We ran rev-vdW-DF2//r2SCAN+rVV10 on the reaction C5H14NSi* + NH3 → SiMe3(NMe2) + NH2* at a full inhibitor layer of (dimethylamino)trimethylsilane (bound by SiMe3(NMe2) → SiC5H14N* + ½ H2; 2.0 per nm²) on clean W(110) (1.48 nm² periodic slab model) (remark: r2SCAN+rVV10 missed its lab check on layers' densities and losses; includes a rearrangement of the surface) and found that its energy barrier with respect to the adsorbed state is 1.10 eV.
When a surface In atom (bonded to 4 O, and to Cl of the adsorbate; 1.3 Å below the adsorbate-free surface's top heavy atom) beside reacted SiMe3Cl (split into C3H9Si (on O) and Cl (on In)) on amorphous InGaZnO$_{4}$ with 6.9 OH groups/nm² (adsorbate coverage of 0.86 per nm²) is calculated with r2SCAN+rVV10 (remark: one small patch, and a learned potential made the glass; the surface is metastable, as it has a lower form; other products may be lower), the shortest In–O bond is 2.03 angstrom, the longest In–O bond is 2.20 angstrom and the In(surface)-Cl(adsorbate) bond distance is 2.44 angstrom.
We ran rev-vdW-DF2 on the reaction Al(acac)(CH3)* → Al(CH3)* + acac* on Cu(111) (acac: acetylacetonate) and found that its transition-state Al–O bond length for the bond being broken is 2.94 angstrom, its imaginary frequency of the transition state (magnitude, rigid slab) is 55 cm⁻¹, its net charge on the adsorbate at the saddle point (Bader partitioning) is 0.20 e and its zero-point energy contribution to the forward activation barrier is -0.05 eV.
We ran ωB97X-D3(BJ) on the gas-phase formation of WO$_{2}$(CH$_{3}$O)Cl and HCl from WO$_{2}$Cl$_{2}$ and CH$_{3}$OH by protonolysis and found that its W-O distance (new bond, first product) is 1.85 angstrom, its first-product Mayer bond order for the newly created W–O bond is 1.09, its Hirshfeld charge q(W) in the first product is 0.84 e, its newly formed H–Cl bond distance in product 2 is 1.28 angstrom and its MBO of the newly formed H–Cl bond in product 2 is 0.99.
When the reaction hexyne → C6H9* + H* (by C-H scission; hexyne = 3-hexyne) on clean Mo(110) (cell footprint 1.12 nm², gas pressure set to 10 Pa) is calculated with transition-state theory on optB88-vdW//r2SCAN+rVV10 (remark: r2SCAN+rVV10 missed its lab check on sticking probabilities; assumes that the H is carried off), the log10 of the net rate per site in s⁻¹ at 150 °C, ignoring competing reactions is 4.5, the log10 of the net rate per site in s⁻¹ at 250 °C, ignoring competing reactions is 4.4, the log10 of the net rate per site in s⁻¹ at 350 °C, ignoring competing reactions is 4.4 and the log10 of the net rate per site in s⁻¹ at 450 °C, ignoring competing reactions is 4.3.
When the complex formed by phosphorus replacing silicon and germanium replacing silicon in quartz (SiO$_{2}$) (No. 154) (charge +1, atom: Ge with 4 O at 1.72 to 1.80 Å, part of the defect) is calculated with r²SCAN, the QTAIM atomic charge of Ge in the ground state is 2.59 e.
We ran harmonic transition-state theory on RPBE//rev-vdW-DF2 on the reaction (MeCp)* + O* → cyclo[C(CH2)CHCHCHCH]* + OH* on Ir(211) and found that its log10 of the forward rate constant in s⁻¹ at 200 °C, per site at unit coverages is -4.1, its log10 of the forward rate constant in s⁻¹ at 300 °C, per site at unit coverages is -1.2, its log10 of the forward rate constant in s⁻¹ at 400 °C, per site at unit coverages is 0.9 and its 300 °C reverse rate constant per site at unit coverages, log10(k/s⁻¹) is -1.1.
We ran r2SCAN+rVV10 on an M-phase (P21/c) HfO$_{2}$ ($\bar{1}$01) film with 16 layers of metal ions and vacuum on both sides (bare surfaces) (remark: not checked against measurements) and found that its distance between cation planes 7 and 8, counting inward from the surface (average of top and bottom faces) is 1.967 angstrom and its distance between cation planes 8 and 9, counting inward from the surface (average of top and bottom faces) is 1.968 angstrom.
When an unsupported 5-cation-layer (100) slab cleaved from ferroelectric o-Hf$_{0.5}$Zr$_{0.5}$O$_{2}$ (Pca21) (polarization along the c axis, alternating Hf/Zr layers, bare surfaces) is calculated with one-shot HSE06 on r2SCAN+rVV10 orbitals and geometries (remark: not checked against measurements; the k-mesh can miss a band edge), the surface ionization energy at the positive end of the polarization is 8.23 eV, the IE of the P⁻ face is 8.36 eV, the electron affinity of the positive polar surface is 3.03 eV, the electron affinity (negative polarization face) is 3.16 eV and the calculated E$_{gap}$ (counting any surface states) is 5.20 eV.
We ran HSE06-D3(BJ)//r2SCAN+rVV10 on the etch step (*N)2(*NH)Si(OH) + HCl(g) → (*N)2(*NH)SiCl + H2O(g) (HCl replacing OH) on β-Si3N4(0001) with 6.0 NH2 and 6.0 NH per nm² (1.50 nm² cell) and found that its calculated gap between the highest occupied and lowest unoccupied levels of the thin slab before reaction, including surface states is 4.39 eV, its HOMO level of the slab before the etch step (E$_{vac}$ = 0) is -5.08 eV, its slab LUMO energy vs. vacuum before the reaction step is -0.69 eV, its calculated energy gap E$_{g}$ of the thin slab with its surface states at the transition state is 4.24 eV, its calculated E$_{LUMO}$ − E$_{HOMO}$ of the reacted thin slab (surface states counted, any gas product removed) is 4.36 eV and its highest occupied eigenvalue of the reacted slab, referenced to the vacuum level, with no gas-phase products present is -5.13 eV.
We ran r2SCAN+rVV10 on the reaction O-H* + Hf(NMe2)4 → O-Hf(NMe2)3* + HNMe2 (first ligand exchange) on 4H-SiC(0001), with one OH on each top Si atom (0.98 nm² simulation cell) (remark: not checked against measurements; on the hexagonally stacked one of this polytype's two terraces) and found that its reactant adsorption energy (negative if bound) is -0.90 eV and its E(separated products, best site found) − E(separated reactants) is -2.05 eV.
We ran r2SCAN on r2SCAN+rVV10 geometries on a surface Rh atom (bonded to 9 Rh, and to O of the adsorbate; 0.1 Å above the adsorbate-free surface's top heavy atom) beside intact adsorbed acetic acid on clean Rh(111) (adsorbate coverage of 1.01 per nm²) and found that its atoms-in-molecules (AIM) charge on Rh in the ground state is 0.14 e and its Rh Bader charge (core-hole state, incl. hole charge) is 0.01 e.
When Co/Si-terminated CoSi$_{2}$(110) with additional Co adatoms on top (periodic surface cell of 1.21 square nanometres) is calculated with rev-vdW-DF2 (remark: not checked against measurements; lies above a mixture of thinner and denser layers in rev-vdW-DF2; may be far too high, as forms that rebuild the surface were set aside), the mean formation energy per adsorbate at 17.3 per nm², against Co(s) is 0.23 eV.
When the gas-phase dissociative ionization e⁻ + Et2S2 → CH3CHSSCH2CH3⁺ + H + 2 e⁻ (parent molecule: diethyl disulfide) is calculated with CCSD(T)//ωB97X-D3(BJ) (remark: not checked against measurements), the E$_{th}$ (thermochemical, 0 K) is 10.44 eV.
When zirconium replacing gallium in GaSb is calculated with HSE06 (remark: an unsure finite-size correction; this method missed its lab check on levels), the zero-phonon line for electron capture in charge state +1 is 0.53 eV, the reorganization energy for electron capture by the q = +1 defect is 0.06 eV, the luminescence band maximum for radiative capture of an electron by the defect with charge +1 is 0.47 eV and the emission FWHM at room temperature for electron capture in charge state +1 is 0.13 eV.
We ran r2SCAN+rVV10 on a surface Ru atom (bonded to 9 Ru, and to Cl of the adsorbate; level with the adsorbate-free surface's top heavy atom; one of 9 alike) beside the adsorbed product of the step MoCl3* → MoCl2* + Cl* (earlier: MoCl5 dissociates at its bond to Cl, then the fragment gives Cl to the face) on clean Ru(0001) (adsorbate coverage of 0.99 per nm²) (remark: the product may have lower forms) and found that its d$_{min}$(Ru–Ru) is 2.56 angstrom, its maximum Ru–Ru bond length is 2.74 angstrom and its Ru(surface)-Cl(adsorbate) bond distance is 2.45 angstrom.
When the third intermediate in the aqueous cleavage of the Si-N bond of Si(NH2)F2-NHSiH3 (a cluster model of silicon nitride) by H3PO4 (3 further explicit waters, etchant at 1 mol/L, associative path; at this point: adduct) is calculated with ωB97M-V/SMD//B3LYP-D4, the WBI of the Si–N bond to the leaving group is 0.47, the IAO partial charge of the central Si is 1.89 e and the leaving-nitrogen IAO charge is -0.92 e.
We ran ωB97M-V//ωB97X-D3(BJ) on the gas-phase dissociation Si(OMe)2(OiPr)⁺ → Si(OMe)2 + OiPr⁺ (rearranged) (remark: not checked against measurements) and found that its 0 K dissociation energy is 2.48 eV.
We ran HSE06 on r2SCAN geometries on an H atom (neighbours Ga at 1.59 Å (which has 4 O), Zn at 1.91 Å (3 O); nearest O at 2.83 and 2.83 Å) at an O vacancy holding one H (charge 0; as H on metal; the missing O was bonded to 2 Ga and 1 Zn; nearest metals Ga at 1.9 Å, Ga at 1.9 Å, Zn at 2.0 Å, Ga at 3.6 Å and Ga at 3.6 Å) in gallium zinc oxide (amorphous, 1 Ga per 1 Zn) (remark: not checked against measurements; a learned potential made the glass; it may ionize in a larger cell; this form is never the stable one in HSE06) and found that its ¹H isotropic hyperfine coupling constant is 44.4 MHz, its principal ¹H hyperfine coupling constant of least magnitude is 34.6 MHz, its ¹H A-tensor principal value (middle by absolute value) is 36.9 MHz and its principal value of A(¹H) with the largest magnitude is 61.5 MHz.
When gaseous Fe(PF3) (name: (trifluorophosphine)iron) is calculated with binary-encounter-Bethe (BEB) theory on Hartree-Fock orbitals with an ωB97M-V threshold (remark: not checked against measurements; Hartree-Fock's electronic state may differ from DFT's; a ground state's spin is unsure), the rate coefficient for ionization by electron impact (Maxwell–Boltzmann distribution, k_BT_e = 2 eV) is 1e-15 m³/s, the rate coefficient for ionization by electron impact (Maxwell–Boltzmann distribution, k_BT_e = 3 eV) is 4.5e-15 m³/s, the rate coefficient for ionization by electron impact (Maxwell–Boltzmann distribution, k_BT_e = 5 eV) is 1.8e-14 m³/s and the rate coefficient for ionization by electron impact (Maxwell–Boltzmann distribution, k_BT_e = 10 eV) is 6.7e-14 m³/s.
We ran r²SCAN on an O atom (bonded to 1 In, 1 Ga and 1 Zn; 3.28 Å from the defect) at interstitial H (charge -1; as H on metal; nearest metals In at 1.7 Å, In at 2.0 Å, Ga at 2.6 Å, Ga at 2.7 Å and Ga at 3.5 Å) in a-In–Ga–Zn–O with cation ratio In:Ga:Zn = 3:2:1 (remark: not checked against measurements; a learned potential made the glass; usually not the lowest form at this charge; without the cell's charged background, about 0.2 eV higher per unit of positive charge; with the core hole its sign may differ) and found that its initial-state O 1s core-level shift (CLS) from the mean O binding energy in the defect-free film is -0.43 eV and its defect-induced initial-state shift in the O 1s binding energy of the same atom is 0.23 eV.
We ran LAK on r2SCAN geometries on an O atom (bonded to 2 In and 1 Zn at 1.92 to 2.16 Å) in a-In–Ga–Zn–O with cation ratio In:Ga:Zn = 4:2:3 (quenched sample no. 6, free of defects) (remark: such values missed their lab check; a learned potential made the glass) and found that its C_Q(¹⁷O) is 4.66 MHz.
When gaseous TeS2 (name: tellurium disulfide) is calculated with binary-encounter-Bethe (BEB) theory on Hartree-Fock orbitals with an ωB97M-V threshold (remark: not checked against measurements), the rate coefficient for ionization by electron impact (Maxwell–Boltzmann distribution, k_BT_e = 2 eV) is 5.9e-16 m³/s, the rate coefficient for ionization by electron impact (Maxwell–Boltzmann distribution, k_BT_e = 3 eV) is 4.2e-15 m³/s, the rate coefficient for ionization by electron impact (Maxwell–Boltzmann distribution, k_BT_e = 5 eV) is 2.3e-14 m³/s and the rate coefficient for ionization by electron impact (Maxwell–Boltzmann distribution, k_BT_e = 10 eV) is 1e-13 m³/s.
When a C atom (in C3H9Si; bonded to 3 H and Si; one of 3 alike) of reacted SiMe3(OH) (split into C3H9Si (on Si) and OH (on Si)) on bare Si(100), with buckled dimers (p(2×2)) (coverage 0.85 per nm²) is calculated with HSE06 ΔSCF on r2SCAN+rVV10 geometries (remark: its lab check passed, but had no case like this; other products may be lower), the carbon 1s ionisation energy referred to the adsorbate-free surface's vacuum level after calibration against a single measured line is 289.04 eV.